| compound | system | method | remark | N_broken, slab bonds still broken between remaining atoms after relaxing | bond formation count in the slab between the remaining atoms, after relaxing |
|---|---|---|---|---|---|
| chlorinated monoclinic HfO2(-111), with 2.3 terminal Cl and 6.9 bridging Cl per nm² | one impact of a neutral 25 eV Ar atom, incident along the normal, aimed at a point 0.1 Å from the middle of the widest gap between the top atoms, on a line that passes 0.14 Å from O 0.6 Å below the top and 1.89 Å from Hf 0.1 Å below the top, slab at 0 K | r2SCAN molecular dynamics | not checked against measurements; one trajectory, not a mean | 9 | 6 |
| Cl/Si0.5Ge0.5(100)-(2×1) at a coverage of 1 Cl per dimer atom | one impact of a neutral 25 eV Ar atom, normal incidence at 0 K, aimed 0.1 Å off the highest Si, the path missing an Cl 1.9 Å above the top by 0.64 Å and a top-level Si by 0.10 Å | r2SCAN molecular dynamics | not checked against measurements; a longer run might end differently; one trajectory, not a mean | 1 | 2 |